{"compound": "Fe2USi2", "space_group": "I4/mmm", "method": "PBEsol", "enthalpy of formation [eV per atom]": -0.55}
{"compound": "Lu2Y2La2O9", "space_group": "P-3m1", "system": "substitutional Zr impurity at the Y site (Zr_Y), sublattice concentration 1/6", "method": "HSE06", "a [angstrom]": 3.716, "unit cell dimension c [angstrom]": 17.75, "⟨d⟩ from the doped site to its 7 NNs [angstrom]": 2.195, "per-atom volume change ΔV/V0 [%]": -0.239}
{"compound": "Cu3Au2Pd3", "space_group": "Pmmm", "system": "substitutional Mn impurity at the Pd site (Mn_Pd) (site 2 of 3), sublattice concentration 1/12", "method": "r2SCAN", "a [angstrom]": 3.734, "cell parameter along the b axis [angstrom]": 3.949, "unit cell dimension c [angstrom]": 7.788, "⟨d⟩ from the doped site to its 12 NNs [angstrom]": 2.717, "per-atom volume change ΔV/V0 [%]": -0.030}
{"compound": "In2Ti5", "space_group": "C2/m", "system": "neutral H at an interstitial site (H_i), 28-atom supercell, Ti-rich conditions", "method": "r2SCAN", "E_f [eV]": -0.84}
{"compound": "(001) RhSbS surface", "space_group": "P213", "system": "12.0 Å thick", "method": "mTASK", "ionization potential (IP) [eV]": 4.73}
{"compound": "marcasite-type ruthenium diphosphide", "space_group": "Pnnm", "method": "PBEsol+DMFT", "computed electronic band gap [eV]": 0.47, "measured": "optical gap = 0.8 eV (single crystal, 298 K, contains 0.85 wt% Sn from flux, optical absorption edge)"}
{"compound": "ordered Nb2W2.5Mo0.5", "space_group": "P4/mmm", "system": "substitutional Ta impurity at the Nb site (Ta_Nb) (site 1 of 2), x_Ta = 25%", "method": "PBEsol", "electronic density of states near the Fermi level (within about 0.4 eV) [states/eV per atom]": 0.564}
{"compound": "In2GaP2Sb", "space_group": "Imm2", "system": "(010) surface, 18.8 Å film", "method": "PBEsol", "conduction band minimum below the vacuum level [eV]": 4.02}